First-principles data

* Cu₃MgS₃Te (space group P3m1, no. 156): DFT-LDA (remark: doubtful: it includes the strain energy of another functional's geometry) E_f -0.37 eV atom⁻¹
* MgPbSSe (space group R3̄m, no. 166): r2SCAN meta-GGA E_f -1.06 eV atom⁻¹
* BaMgAu (space group P-62m): TM (remark: doubtful: it includes the strain energy of another functional's geometry) E_f -0.41 eV atom⁻¹
* AlIn3Ge4O14 (space group R-3m): DFT (PBEsol) E_f -1.84 eV atom⁻¹
* MgTa₂B₆ (magnesium tantalum boride) (space group P6/mmm, no. 191): r2SCAN meta-GGA E_f -0.60 eV atom⁻¹
* Sr2CrReO6 (space group Fm-3m): r2SCAN meta-GGA (remark: doubtful) E_f -2.59 eV atom⁻¹
* Zr2Rh4NiPd (space group Cmmm): MS0 (remark: doubtful: it includes the strain energy of another functional's geometry) E_f -0.71 eV atom⁻¹
* PuSi₃ (plutonium silicide) (space group P4/mmm, no. 123): DFT (PBEsol) E_f -0.60 eV atom⁻¹
* Zr2N2Te (space group Immm): DFT (PBEsol) E_f -1.50 eV atom⁻¹
* Mg-Rh-Ag compound Mg₅RhAg (space group P4/mmm, no. 123): TM E_f -0.12 eV atom⁻¹
* ZrNi₂Si₃ (zirconium nickel silicide) (space group I4/mmm, no. 139): optPBE-vdW E_f -0.63 eV atom⁻¹
* Co-Pt-Ni compound Co₂Pt₃Ni₃ (space group Pm, no. 6): HSE06 hybrid DFT E_f -0.35 eV atom⁻¹
* IrNiSi (iridium nickel silicide) (space group P4/nmm, no. 129): r2SCAN-L E_f -0.44 eV atom⁻¹
* Nb-V-Pd compound Nb₂VPd₁₂ (space group I4/m, no. 87): DFT (PBEsol) E_f -0.33 eV atom⁻¹
* Ba2Al3GaSe8 (space group Pm): HSE06 hybrid DFT E_f -1.44 eV atom⁻¹
* Sc₄AsP₃S₈Se₈ (space group C2, no. 5): HSE06 hybrid DFT (remark: doubtful: it includes the strain energy of another functional's geometry) E_f -0.84 eV atom⁻¹